[r2SCAN with HSE06's shift] amorphous Ge20S30Te30Se20 (remark: a learned potential made the glass): refractive index at 1550 nm = 2.894
[r2SCAN with HSE06's shift] glassy Ga–Ge–Se (28 at.% Ga, 27 at.% Ge and 45 at.% Se) (remark: a learned potential made the glass): refractive index at 1550 nm = 3.357
[r2SCAN with HSE06's shift] amorphous As10Se50Te40 (remark: a learned potential made the glass): refractive index at 1550 nm = 3.811
[r2SCAN with HSE06's shift] amorphous Si45As25Se30 (remark: a learned potential made the glass): refractive index at 1550 nm = 2.906
[r2SCAN with HSE06's shift] amorphous As5Te50Se45 (remark: a learned potential made the glass): refractive index at 1550 nm = 4.112
[r2SCAN with HSE06's shift] glassy Si–As–Te–S (15 at.% Si, 5 at.% As, 50 at.% Te and 30 at.% S) (remark: a learned potential made the glass): refractive index at 1550 nm = 3.359
[r2SCAN with HSE06's shift] glassy Ge–Sb–Te–Se (18 at.% Ge, 26 at.% Sb, 9 at.% Te and 47 at.% Se) (remark: a learned potential made the glass): refractive index at 1550 nm = 3.496
[r2SCAN with HSE06's shift] glassy Ga–Ge–As–Se (20 at.% Ga, 25 at.% Ge, 6 at.% As and 49 at.% Se) (remark: a learned potential made the glass): refractive index at 1550 nm = 3.142
[r2SCAN with HSE06's shift] amorphous Ge25Sb20Se55 (remark: a learned potential made the glass): refractive index at 1550 nm = 3.398
[r2SCAN with HSE06's shift] glassy In–Ge–Se (9 at.% In, 36 at.% Ge and 55 at.% Se) (remark: a learned potential made the glass): refractive index at 1550 nm = 3.387
[r2SCAN with HSE06's shift] glassy Ge–Te–S (34 at.% Ge, 26 at.% Te and 40 at.% S) (remark: a learned potential made the glass): refractive index at 1550 nm = 2.843
[r2SCAN with HSE06's shift] glassy Ge–Si–Te–S (11 at.% Ge, 6 at.% Si, 39 at.% Te and 44 at.% S) (remark: a learned potential made the glass): refractive index at 1550 nm = 3.159
[r2SCAN with HSE06's shift] amorphous Si15Te50S35 (remark: a learned potential made the glass): refractive index at 1550 nm = 3.567
[r2SCAN with HSE06's shift] amorphous Sb20Ge14Se66 (remark: a learned potential made the glass): refractive index at 1550 nm = 2.820
[r2SCAN with HSE06's shift] amorphous Sb46Ge24Se30 (remark: a learned potential made the glass): refractive index at 1550 nm = 4.756
[r2SCAN with HSE06's shift] glassy silver-antimony-selenium (10 at.% Ag, 40 at.% Sb and 50 at.% Se) (remark: a learned potential made the glass): refractive index at 1550 nm = 4.013
[r2SCAN with HSE06's shift] glassy Ag–Si–S (24 at.% Ag, 22 at.% Si and 54 at.% S) (remark: a learned potential made the glass): refractive index at 1550 nm = 2.280
[r2SCAN with HSE06's shift] glassy Ge–Se (44 at.% Ge and 56 at.% Se) (remark: a learned potential made the glass): refractive index at 1550 nm = 3.069
[r2SCAN with HSE06's shift] amorphous Ge25As5S45Te25 (remark: a learned potential made the glass): refractive index at 1550 nm = 2.643
[r2SCAN with HSE06's shift] glassy In–Si–Se (7 at.% In, 14 at.% Si and 79 at.% Se) (remark: a learned potential made the glass): refractive index at 1550 nm = 2.529
[r2SCAN with HSE06's shift] glassy Ge–As–Sb–Te (7 at.% Ge, 7 at.% As, 23 at.% Sb and 63 at.% Te) (remark: a learned potential made the glass): refractive index at 1550 nm = 4.943
[r2SCAN with HSE06's shift] glassy antimony-tellurium (60 at.% Sb and 40 at.% Te) (remark: a learned potential made the glass): refractive index at 1550 nm = 5.549
[r2SCAN with HSE06's shift] amorphous Ge50P11Sb8S31 (remark: a learned potential made the glass): refractive index at 1550 nm = 4.278
[r2SCAN with HSE06's shift] glassy Ag–Te–Se (5 at.% Ag, 40 at.% Te and 55 at.% Se) (remark: a learned potential made the glass): refractive index at 1550 nm = 4.081